Simulation summary

Within DFT-PBE, a neutral missing vanadium atom in As$_{2}$CCa$_{3}$V (space group P$\bar{6}$m2, no. 187) (28-atom cell) is found to have a mean outward shift of the defect site's first shell of neighbours of 0.362 Å and a largest shift of a host atom of 0.362 Å.
Within DFT-PBEsol, a neutral missing Ge atom in C$_{2}$GeSi$_{2}$Sn (space group P3m1, no. 156) (24-atom cell) is found to have a mean outward shift of the defect site's first shell of neighbours of -0.445 Å and a largest shift of a host atom of 0.490 Å.
Within DFT-PBEsol, a neutral Ni vacancy (site 2 of 3) in CoNi3Si4 (space group Pm) (32-atom cell) is found to have a mean outward shift of the defect site's first shell of neighbours of -0.046 Å and a largest shift of a host atom of 0.211 Å.
A neutral Br antisite on the P site in BrPTi (space group P3m1, no. 156) (27-atom cell) was studied in PBE+D3(BJ), where its mean outward shift of the defect site's first shell of neighbours equals 0.234 Å and its largest shift of a host atom equals 0.249 Å.
A neutral missing Si atom (site 1 of 3) in Ge$_{2}$N$_{8}$Si$_{3}$Sn (space group Pm, no. 6) (28-atom cell) was studied in DFT-PBE, where its mean outward shift of the defect site's first shell of neighbours equals -0.373 Å and its largest shift of a host atom equals 1.644 Å.
Within DFT-PBEsol, a neutral missing Te atom in cubic GeTe (32-atom cell) is found to have a mean outward shift of the defect site's first shell of neighbours of -0.045 Å and a largest shift of a host atom of 0.045 Å.
Within DFT-PBEsol, a neutral Ga antisite on the Al site (site 1 of 6) in Al$_{6}$GaN$_{8}$Y (space group Pm, no. 6) (32-atom cell) is found to have a mean outward shift of the defect site's first shell of neighbours of 0.045 Å and a largest shift of a host atom of 0.064 Å.
A neutral missing C atom (next to 1 Cr, 3 Ti and 2 V) in C$_{4}$CrTi$_{4}$V (space group C2/m, no. 12) (30-atom cell) was studied in DFT (LDA), where its mean outward shift of the defect site's first shell of neighbours equals 0.064 Å and its largest shift of a host atom equals 0.123 Å.
Within DFT-r2SCAN, a neutral Al vacancy (site 4 of 4) in CuAl7 (space group C2/m) (32-atom cell) is found to have a mean outward shift of the defect site's first shell of neighbours of -0.031 Å and a largest shift of a host atom of 0.116 Å.
A neutral missing Li atom in BiF$_{6}$Li (space group R$\bar{3}$, no. 148) (32-atom cell) was studied in DFT-PBE, where its mean outward shift of the defect site's first shell of neighbours equals 0.062 Å and its largest shift of a host atom equals 0.087 Å.
A neutral Al vacancy (next to 8 Al and 4 Ni) in NiAl3 (space group Cmmm) (32-atom cell) was studied in DFT-PBEsol, where its mean outward shift of the defect site's first shell of neighbours equals -0.144 Å and its largest shift of a host atom equals 1.433 Å.
A neutral Ga antisite on the Sb site in GaSb (space group P3m1, no. 156) (36-atom cell) was studied in DFT-PBEsol, where its mean outward shift of the defect site's first shell of neighbours equals -0.170 Å and its largest shift of a host atom equals 0.176 Å.
A neutral missing Hf atom in HfTe$_{2}$ (space group P$\bar{3}$m1, no. 164) (27-atom cell) was studied in PBE+D3(BJ), where its mean outward shift of the defect site's first shell of neighbours equals -0.018 Å and its largest shift of a host atom equals 0.033 Å.
Within DFT-PBE, a neutral Cd vacancy in MgCdSn2O6 (space group R3) (40-atom cell) is found to have a mean outward shift of the defect site's first shell of neighbours of 0.088 Å and a largest shift of a host atom of 0.176 Å.
A neutral Mg-on-Te antisite in wurtzite MgTe (space group P63mc) (under -0.5% of biaxial strain in the (0001) plane, 36-atom cell) was studied in DFT-PBE, where its mean outward shift of the defect site's first shell of neighbours equals 0.147 Å and its largest shift of a host atom equals 0.466 Å.
Within DFT-PBEsol, a neutral Mg antisite on the Cr site in CrMgO$_{4}$ (space group Cmcm, no. 63) (36-atom cell) is found to have a mean outward shift of the defect site's first shell of neighbours of 0.038 Å and a largest shift of a host atom of 0.690 Å.
A neutral missing Li atom in Ag$_{2}$Li (space group P2/m, no. 10) (24-atom cell) was studied in DFT (LDA), where its mean outward shift of the defect site's first shell of neighbours equals -0.026 Å and its largest shift of a host atom equals 0.060 Å.
Within DFT-r2SCAN, a neutral Ta vacancy in B-Ta2O5 (space group C2/c) (28-atom cell) is found to have a mean outward shift of the defect site's first shell of neighbours of -0.252 Å and a largest shift of a host atom of 1.734 Å.
A neutral Zr-on-Sr antisite in BaSrZrNbO6 (space group F-43m) (40-atom cell) was studied in DFT-PBEsol, where its mean outward shift of the defect site's first shell of neighbours equals -0.060 Å and its largest shift of a host atom equals 0.060 Å.
A neutral Se-on-S antisite (site 2 of 2) in Pb5S4Se (space group C2/m) (30-atom cell) was studied in DFT-PBEsol, where its mean outward shift of the defect site's first shell of neighbours equals 0.058 Å and its largest shift of a host atom equals 0.059 Å.
A neutral O vacancy (next to 1 O, 2 Si and 1 Sn) in SnGeSi2O8 (space group Cmmm) (24-atom cell) was studied in DFT-PBE, where its mean outward shift of the defect site's first shell of neighbours equals -0.222 Å and its largest shift of a host atom equals 0.808 Å.
Within DFT-PBE, a neutral O vacancy (next to 2 Co) in Sr2Co2O5 (space group P4/mmm) (36-atom cell) is found to have a mean outward shift of the defect site's first shell of neighbours of 0.046 Å and a largest shift of a host atom of 0.149 Å.
Within DFT-PBEsol, a neutral B vacancy in CsBC7 (space group Amm2) (36-atom cell) is found to have a mean outward shift of the defect site's first shell of neighbours of -0.030 Å and a largest shift of a host atom of 0.165 Å.
Within PBE+D3(BJ), a neutral Se antisite on the Mo site (next to 6 S) in MoSSe (space group P$\bar{6}$m2, no. 187) (under +0.8% of biaxial strain in the (0001) plane, 24-atom cell) is found to have a mean outward shift of the defect site's first shell of neighbours of 0.090 Å and a largest shift of a host atom of 0.129 Å.
A neutral As antisite on the Sb site in AsGaInSb (space group Pmm2, no. 25) (32-atom cell) was studied in DFT-PBEsol, where its mean outward shift of the defect site's first shell of neighbours equals -0.133 Å and its largest shift of a host atom equals 0.136 Å.
A neutral Cd antisite on the Te site (site 2 of 4) in CdSnTe$_{2}$ (space group P2/m, no. 10) (24-atom cell) was studied in DFT-PBE, where its mean outward shift of the defect site's first shell of neighbours equals 0.016 Å and its largest shift of a host atom equals 0.149 Å.
A neutral Hf antisite on the Ni site in HfNi$_{2}$Si$_{2}$ (space group I4/mmm, no. 139) (25-atom cell) was studied in DFT-PBEsol, where its mean outward shift of the defect site's first shell of neighbours equals 0.230 Å and its largest shift of a host atom equals 0.237 Å.
A neutral Al vacancy in InAlP2 (space group P3m1) (36-atom cell) was studied in DFT-PBEsol, where its mean outward shift of the defect site's first shell of neighbours equals -0.143 Å and its largest shift of a host atom equals 0.603 Å.
A neutral missing Te atom (next to 3 Bi and 3 Sb) in BiSbTe$_{3}$ (space group R3m, no. 160) (35-atom cell) was studied in PBE+D3(BJ), where its mean outward shift of the defect site's first shell of neighbours equals -0.145 Å and its largest shift of a host atom equals 0.231 Å.
Within DFT-PBE, a neutral S antisite on the Se site (site 4 of 5) in Cd$_{6}$SSe$_{5}$ (space group P3m1, no. 156) (36-atom cell) is found to have a mean outward shift of the defect site's first shell of neighbours of -0.088 Å and a largest shift of a host atom of 0.097 Å.
A neutral missing Si atom (10-fold site) in NiSi$_{4}$Ti (space group R$\bar{3}$m, no. 166) (24-atom cell) was studied in DFT-PBEsol, where its mean outward shift of the defect site's first shell of neighbours equals -0.047 Å and its largest shift of a host atom equals 0.205 Å.
Within DFT-PBE, a neutral Y vacancy (site 3 of 3) in Y3Sc4InN8 (space group Pm) (32-atom cell) is found to have a mean outward shift of the defect site's first shell of neighbours of 0.117 Å and a largest shift of a host atom of 0.152 Å.